{"formula": "PdAu", "sg": "Pmma", "case": "Pd_Au^{0} center, periodic cell with 32 atoms", "xc": "HSE12s", "mean density of states in a window of roughly ±0.4 eV centred on EF [states/eV per atom]": 0.537}
{"formula": "GaGe2Sb", "sg": "I-42d", "case": "(110) surface, 4.2 Å film", "xc": "r²SCAN", "surface formation energy [J m⁻²]": 0.7}